DFT results

NF3 adsorbed on hydroxylated monoclinic HfO2(-111), with 2.3 terminal OH, 2.3 bridging OH and 2.3 H2O per nm², coverage 0.76 per nm², reacted: split into NOF (with O from the surface, unbound) and 2 × F (on Hf), 2 F-N bonds opened / RPBE-D3//r²SCAN+rVV10 (remark: not checked against measurements; other products may be lower) / adsorption energy with surface reaction, referenced to the gas-phase molecule (exothermic negative): -4.62 eV
cubic scandium oxide, vacancy–N defect pair (V_{O}–N_{O}), charge +1, atom: Sc with 1 N at 1.99 Å and 4 O at 2.02 to 2.14 Å, 2.0 Å from the defect / PBEsol ΔSCF on r²SCAN geometries (remark: such values missed their lab check, which had only other elements) / Sc 2p BE shift referenced to the same crystallographic site in the pristine host: -0.76 eV / Sc 2p core-level shift with respect to the site-averaged pristine bulk value: -0.78 eV
polar o-ZrO2 with 3.12% of the cations replaced by Sr and 1.56% of the O sites left vacant as compensation, polar-phase (111) in-plane lattice, ε∥ = -2%, this phase in its lowest-energy epitaxial orientation, single quasirandom Zr31SrO63 supercell / DFT (r2SCAN) (remark: not checked against measurements) / computed VBM–CBM gap (counting any defect levels): 4.02 eV
amorphous oxide with a metal composition of In:Ga:Zn = 4:1:1, O atom (neighbours In at 2.06 Å (which has 5 O), In at 2.09 Å (5 O), In at 2.11 Å (5 O)), pristine, quenched model 1, 1 eV broadening, energies calibrated against the measured ZnO peak / LAK with a full core hole on r²SCAN geometries (remark: not checked against measurements; a learned potential made the glass) / absolute height of the 1st of 2 peaks in the oxygen K-edge absorption spectrum: 0.76 Mb / O K-edge absorption cross section at the 2nd of 2 peaks: 0.70 Mb
gaseous Mo(NH3), name: amminemolybdenum / binary-encounter-Bethe (BEB) theory on Hartree-Fock orbitals with an ωB97M-V threshold (remark: not checked against measurements; Hartree-Fock's electronic state may differ from DFT's; a ground state's spin is unsure) / σ_ion (total, electron impact, 8 eV): 1.28 Å² / σ_ion (total, electron impact, 10 eV): 2.57 Å² / σ_ion (total, electron impact, 12 eV): 3.81 Å² / σ_ion (total, electron impact, 15 eV): 5.27 Å² / σ_ion (total, electron impact, 20 eV): 7.06 Å² / σ_ion (total, electron impact, 30 eV): 9.16 Å²
gaseous InCp⁺, doublet, cation of: (cyclopentadienyl)indium / ωB97X-D3(BJ) / net atomic charge of indium in the Hirshfeld scheme: 0.66 e / Hirshfeld partial charge on the cyclopentadienyl (Cp) ligand: 0.34 e / spin population (Hirshfeld) of the indium atom: 0.06 / Hirshfeld spin density on the cyclopentadienyl ligand: 0.94
(11-20) 180° domain wall in wurtzite Al0.792Sc0.208N, armchair IDB, one randomly generated alloy supercell, N = 240 sites / LDA on r²SCAN+rVV10 geometries (remark: not checked against measurements) / domain wall energy per unit area: 254 mJ/m² / mean domain-wall motion barrier (rigid planar wall, one step): 210 mJ/m²
[FeF4]²⁻ dissolved in water, distorted tetrahedral, quintet / B3LYP-D4/C-PCM with no outer waters / harmonic frequency of the highest-energy normal mode: 422 cm-1
Ru in P63/mmc, Si on Ru's site at the I2 stacking fault on (0001) / DFT (r2SCAN) (remark: not checked against measurements) / segregation energy at the site closest to the fault plane (negative = bound): -0.342 eV
gaseous Bi(vinyl)3⁺, doublet, cation of: trivinylbismuth / ωB97X-D3(BJ) / length of the shortest bond between central Bi and ligand C: 2.169 Å / longest centre–ligand distance r_max(Bi–C): 2.181 Å / minimum C-Bi-C angle: 107 degrees / maximum C-Bi-C angle: 108 degrees
CHC on O/Mo(110) at an O precoverage of 6.2 atoms/nm², lateral cell area: 1.12 nm² / rev-vdW-DF2 / shortest C–Mo bond length between adsorbate and surface: 1.97 Å / C–C bond distance in the adsorbate: 1.39 Å / C–H bond distance in the adsorbate: 1.10 Å
ordered Ga0.125Al0.875N in Cm, Mo-on-Al substitution, ordered compound, not a random alloy, Wyckoff site 4b, 4 × N at d_avg = 1.89 Å / hybrid DFT (HSE06) (remark: less sure for a partly filled d or f shell; a charge may not be stable; the host's gap may be too narrow) / ε(-/2-) − Ev: 5.05 eV / Ec − ε(-/2-): 0.18 eV
decomposition of chemisorbed or physisorbed Al(CH3)3I to surface-bound Al(CH3)3 and I on Al/Sc-terminated Al3Sc(111) / harmonic transition-state theory on rev-vdW-DF2 (remark: this method missed its lab check on barriers) / log₁₀(k_−1/s⁻¹), reverse step, per site with θ = 1 for each reacting adsorbate, T = 300 °C: 8.5
methylated amorphous SiO2 (a model of SiOCH), with 2.8 Si-CH3 and 1.4 OH per nm², reaction O-H* + Si(nBu)(OH)3 → O-Si(nBu)(OH)2* + H2O (Si(nBu)(OH)3 = butyltrihydroxysilane), 1.45 nm² cell / ωB97M-V//r²SCAN+rVV10 (remark: not checked against measurements; one patch of a glass that a learned potential made; the slab may have a lower form) / reaction energy from the separated reactants to the adsorbed products: -0.80 eV / reaction energy including product desorption, relative to the separated reactants: -0.54 eV / E(separated products) − E(separated reactants), with the surface annealed: -0.68 eV / energy cost of desorbing the volatile by-product: 0.26 eV
gaseous GaH2(NHMe), name: dihydrido(methylamido)gallium / B2GP-PLYP-D3(BJ)//ωB97X-D3(BJ) / vertical ionization potential: 8.90 eV
the reaction AlBrI2* → AlI2* + Br* on Al-terminated Al3Ti(110) / r²SCAN+rVV10//rev-vdW-DF2 (remark: the same calculation in rev-vdW-DF2 missed its lab check) / Ea from the adsorbed reactant: 0.10 eV / apparent activation energy relative to the gas-phase reactant: -2.32 eV
zinc-blende boron phosphide, Ta-on-B substitution, charge q = 0, 2S = 2 / PBEsol (partly with r²SCAN force constants) + T-matrix and Boltzmann transport (remark: the same calculation in r2SCAN missed its lab check; leaves out scattering by the defect's spin or reorientation; from a small supercell, whose images affect the defect strongly) / defect concentration nd that lowers κL by 10% at room temperature: 1.2e+18 cm^-3 / defect concentration nd that lowers κL by 50% at room temperature: 1.7e+19 cm^-3
oxygen vacancy complexed with 2 F in the vicinity of the interface of amorphous Al2O3 with bixbyite-type In2O3(001), 0.1 Å into the a-Al2O3 from interface 1 / hybrid DFT (HSE06) (remark: one site in one model; a nearby site is lower; a lower state of another sort isn't counted; a lower structure may be missing; not checked against measurements) / binding energy (positive if bound) relative to 2 separate atoms of interstitial F 5.2 Å into the amorphous Al2O3 (Fermi level at the VBM of bixbyite In2O3): -0.53 eV / binding energy (positive if bound) relative to 2 separate atoms of interstitial F 5.2 Å into the amorphous Al2O3 (Fermi level at mid-gap of bixbyite In2O3): 2.17 eV / binding energy (positive if bound) relative to 2 separate atoms of interstitial F 5.2 Å into the amorphous Al2O3 (Fermi level at the CBM of bixbyite In2O3): 2.17 eV
bare CrB-type ZrSi(001) with an atomically flat surface, minimal surface repeat unit / PBEsol + Boltzmann transport (remark: the same calculation in r2SCAN missed its lab check on pure metals) / complement of the specularity parameter, 1 - p (0 for specular scattering): 0.336 / resistivity increase due to surface scattering times film thickness, per surface, for thick films, averaged over the direction of current flow: 17.04 μΩ cm nm / surface-scattering contribution to the resistivity–thickness product per surface, thick-film limit, current along [100]: 24.47 μΩ cm nm / surface-scattering contribution to the resistivity–thickness product per surface, thick-film limit, current along [010]: 9.57 μΩ cm nm / diffuse scattering fraction 1 - p before relaxation (0 for specular scattering): 0.238 / resistivity increase due to surface scattering times film thickness, per surface, for thick films with specularity set to zero: 50.67 μΩ cm nm
interstitial-type H defect near the boundary of non-crystalline ZrO2 on non-crystalline SiO2, depth of 0.8 Å in amorphous SiO2 from interface 1, 1 O neighbor(s) in charge state +1, 1 Zr neighbor(s) in charge state -1 / hybrid DFT (HSE06) (remark: one site in one model; includes a wider rearrangement of the stack; not converged with the cell's size; its depth differs with its charge; this method missed its lab check; includes rebonding) / configuration-coordinate difference ΔQ between the +1 and -1 charge states: 19.6 amu^½ Å
α-Al2O3 in R-3c, N on O's site next to a vacancy of O, charge -1, atom: N with 4 Al at 1.82 to 1.88 Å, part of the defect / PBEsol ΔSCF on r²SCAN geometries (remark: such values missed their lab check) / ΔEB(N 1s) relative to N_O (q = -1): 0.17 eV
amorphous oxide with a metal composition of In:Ga:Zn = 1:3:2, O atom (bonded to 1 In and 3 Ga; 2.74 Å from the defect) at interstitial H (charge -1; as H on metal; nearest metals Ga at 1.6 Å, Zn at 1.8 Å, Ga at 3.0 Å, Ga at 3.3 Å and Zn at 3.4 Å) / LAK on r²SCAN geometries (remark: such values missed their lab check; a learned potential made the glass; usually not the lowest form at this charge) / oxygen-17 quadrupolar coupling C_Q: 0.93 MHz
beta-Si3N4 in P63/m, C on N's site next to Ge on Si's site, charge 0, spin 1/2, on the N site with 3 Si at a mean 1.73 Å, about Cs symmetry, nucleus: Ge with 3 N at 1.82 Å and 1 C at 1.86 Å, part of the defect, 1.86 Å from the atom with the most spin / hybrid DFT (HSE06) (remark: the isotropic part lacks core polarization) / isotropic ⁷³Ge hyperfine constant: 21.7 MHz / ⁷³Ge anisotropic hf coupling A_aniso (A∥ = A_iso + 2A_aniso): -0.72 MHz
surface reaction SiF2CH3(a) → CH3(a) + SiF2(a) over Ni-terminated Ni2Si(100) (δ phase, axes b < a < c) / rev-vdW-DF2 (remark: this method missed its lab check; no saddle was found on the path) / barrier along the proposed path, relative to the adsorbed reactant: 0.51 eV
amorphous oxide with a metal composition of In:Ga:Zn = 5:1:3, In atom (bonded to 6 O; 3.93 Å from the defect) at an O vacancy (charge +2; the missing O was bonded to 4 In; nearest metals In at 2.2 Å, In at 2.4 Å, In at 2.4 Å, In at 2.4 Å and Zn at 3.6 Å) / LAK on r²SCAN geometries (remark: such values missed their lab check, which had only other elements; a learned potential made the glass) / ¹¹⁵In nuclear quadrupole coupling constant (C_Q): 100 MHz
amorphous oxide with a metal composition of In:Ga:Zn = 5:1:6, In atom (bonded to 6 O at 2.05 to 2.43 Å), quenched sample no. 2, free of defects / r²SCAN with semicore states (remark: such values missed their lab check, which had only other elements; a learned potential made the glass) / ¹¹⁵In nuclear quadrupole coupling constant (C_Q): -253 MHz
amorphous oxide with a metal composition of In:Ga:Zn = 1:1:4, Zn atom (bonded to 4 O; 3.54 Å from the defect) at interstitial H (charge +1; as a hydroxyl; nearest metals Zn at 2.3 Å, Zn at 2.5 Å, Zn at 2.5 Å, In at 2.6 Å and Ga at 2.7 Å) / DFT (r2SCAN) (remark: not checked against measurements; a learned potential made the glass; without the cell's charged background, about 0.2 eV higher per unit of positive charge; with the core hole its sign may differ) / initial-state contribution to the Zn 1s binding energy shift from the average over Zn atoms in the defect-free film: -0.33 eV / defect-induced initial-state shift in the Zn 1s binding energy of the same atom: 0.03 eV
gas-phase dissociative electron attachment e⁻ + AlMe2Ph → AlMe2 + Ph⁻ / B2GP-PLYP-D3(BJ)//ωB97X-D3(BJ) (remark: not checked against measurements) / thermodynamic energy threshold E_thr at 0 K: 3.00 eV
elementary step CH3C(CH)N* + * → CH2C(CH)N* + H* on CoSi2(111) with Si termination / rev-vdW-DF2 / C–H distance in the transition state, breaking bond: 1.73 Å / ν‡ (magnitude of the imaginary frequency, fixed slab): 886 cm-1 / Q_ads^TS (Bader, net): -2.01 e / E_ZPE(TS) − E_ZPE(IS): -0.19 eV
N on O's site in amorphous In-Ga-Zn oxide (In:Ga:Zn = 3:2:1), at an O site originally bonded to Ga at 1.88 Å, Ga at 1.89 Å, In at 2.25 Å, In at 2.29 Å / HSE06 (relaxed in HSE06) (remark: a learned potential made the glass; not checked against measurements, and a related check on crystals missed; one site in one model) / energy change on filling the oxygen vacancy from ½N2 (charge 0 before and -1 after, Fermi level at the conduction band edge, negative if favourable): 0.07 eV / energy change on filling the oxygen vacancy from ½N2 (charge +2 before and -1 after, Fermi level at the conduction band edge, negative if favourable): -0.40 eV
intermediate complex in the ligand exchange RhCl(CO)2 + Zn(C2H5)2 → Rh(C2H5)(CO)2 + Zn(C2H5)Cl in the gas phase, singlet state, old and new bonds both present / r²SCAN-D4//ωB97X-D3(BJ) (remark: not checked against measurements) / enthalpy minus the summed enthalpies of the isolated reactants, all at 298 K: -165.5 kJ/mol
cleavage of the SnH3–vinyl bond upon electron attachment to the isolated molecule to give the SnH3⁻ anion and C2H3 / CCSD(T)//ωB97X-D3(BJ) (remark: not checked against measurements) / thermodynamic energy threshold E_thr at 0 K: 1.35 eV